With r²SCAN, we obtain for FePd2Zn (No. 123) a plasma frequency of 6.26 eV, a r.m.s. Fermi speed of 6.80 ×10⁵ m/s, a ρ_0 × λ of 10.4 ×10⁻¹⁶ Ω m², a minimum plasma frequency of 5.84 eV, a maximum plasma frequency of 7.02 eV and a ρλ product along the best axis of 9.91 ×10⁻¹⁶ Ω m².
With r²SCAN, we obtain for LaFe3Si2 (P63/mmc) a plasma frequency of 3.98 eV, a r.m.s. Fermi speed of 4.47 ×10⁵ m/s, a ρ_0 × λ of 15.5 ×10⁻¹⁶ Ω m², a minimum plasma frequency of 3.26 eV, a maximum plasma frequency of 4.29 eV and a ρλ product along the best axis of 13.1 ×10⁻¹⁶ Ω m².
Calculations on ScMg5Au6 (No. 71) with r²SCAN yield a plasma frequency of 6.08 eV, a r.m.s. Fermi speed of 8.55 ×10⁵ m/s, a ρ_0 × λ of 12.2 ×10⁻¹⁶ Ω m², a minimum plasma frequency of 5.53 eV, a maximum plasma frequency of 6.50 eV and a ρλ product along the best axis of 11.0 ×10⁻¹⁶ Ω m².
Calculations on ScTiSe3 (No. 12) with r²SCAN yield a plasma frequency of 0.53 eV, a r.m.s. Fermi speed of 1.37 ×10⁵ m/s, a ρ_0 × λ of 251 ×10⁻¹⁶ Ω m², a minimum plasma frequency of 0.48 eV, a maximum plasma frequency of 0.60 eV and a ρλ product along the best axis of 198 ×10⁻¹⁶ Ω m².
Calculations on Mn2Au3Al (Cmmm) with r²SCAN yield a plasma frequency of 4.21 eV, a r.m.s. Fermi speed of 5.76 ×10⁵ m/s, a ρ_0 × λ of 17.3 ×10⁻¹⁶ Ω m², a minimum plasma frequency of 3.99 eV, a maximum plasma frequency of 4.37 eV and a ρλ product along the best axis of 16.6 ×10⁻¹⁶ Ω m².
With r²SCAN, we obtain for Ba2Al2Ge2P (No. 12) a plasma frequency of 2.69 eV, a r.m.s. Fermi speed of 3.66 ×10⁵ m/s, a ρ_0 × λ of 26.6 ×10⁻¹⁶ Ω m², a minimum plasma frequency of 1.88 eV, a maximum plasma frequency of 3.42 eV and a ρλ product along the best axis of 17.3 ×10⁻¹⁶ Ω m².
Calculations on CoNi2Pd6 (Fmmm) with r²SCAN yield a plasma frequency of 6.19 eV, a r.m.s. Fermi speed of 5.04 ×10⁵ m/s, a ρ_0 × λ of 8.14 ×10⁻¹⁶ Ω m², a minimum plasma frequency of 5.96 eV, a maximum plasma frequency of 6.38 eV and a ρλ product along the best axis of 7.56 ×10⁻¹⁶ Ω m².
With r2SCAN+rVV10, we obtain for Sr2Rh3PdBi4 (No. 115) a plasma frequency of 4.00 eV, a r.m.s. Fermi speed of 5.00 ×10⁵ m/s, a ρ_0 × λ of 16.1 ×10⁻¹⁶ Ω m², a minimum plasma frequency of 2.57 eV, a maximum plasma frequency of 4.55 eV and a ρλ product along the best axis of 12.5 ×10⁻¹⁶ Ω m².
Calculations on DyMgAg (P-62m) with r²SCAN yield a plasma frequency of 3.76 eV, a r.m.s. Fermi speed of 4.17 ×10⁵ m/s, a ρ_0 × λ of 15.9 ×10⁻¹⁶ Ω m², a minimum plasma frequency of 3.05 eV, a maximum plasma frequency of 4.87 eV and a ρλ product along the best axis of 9.09 ×10⁻¹⁶ Ω m².
With r²SCAN, we obtain for Mg3Rh2Al7 (No. 15) a plasma frequency of 3.39 eV, a r.m.s. Fermi speed of 5.12 ×10⁵ m/s, a ρ_0 × λ of 23.5 ×10⁻¹⁶ Ω m², a minimum plasma frequency of 2.90 eV, a maximum plasma frequency of 3.85 eV and a ρλ product along the best axis of 19.9 ×10⁻¹⁶ Ω m².
With r²SCAN, we obtain for MnAl2 (Cmcm) a plasma frequency of 3.45 eV, a r.m.s. Fermi speed of 4.13 ×10⁵ m/s, a ρ_0 × λ of 18.4 ×10⁻¹⁶ Ω m², a minimum plasma frequency of 2.16 eV, a maximum plasma frequency of 4.18 eV and a ρλ product along the best axis of 13.6 ×10⁻¹⁶ Ω m².
Calculations on Ta3V3Rh2 (No. 25) with r²SCAN yield a plasma frequency of 3.45 eV, a r.m.s. Fermi speed of 3.72 ×10⁵ m/s, a ρ_0 × λ of 16.1 ×10⁻¹⁶ Ω m², a minimum plasma frequency of 3.37 eV, a maximum plasma frequency of 3.52 eV and a ρλ product along the best axis of 15.3 ×10⁻¹⁶ Ω m².